Formula  Space group  Functional  Theoretical smallest direct band-gap energy E<sub>g</sub>,dir [eV]
orthorhombic ordered BeSn<sub>0.5</sub>Ge<sub>0.5</sub>P<sub>2</sub>  Pmn2<sub>1</sub>  DFT-HSE06  1.71
scheelite zirconium germanate  -  DFT-r2SCAN  4.73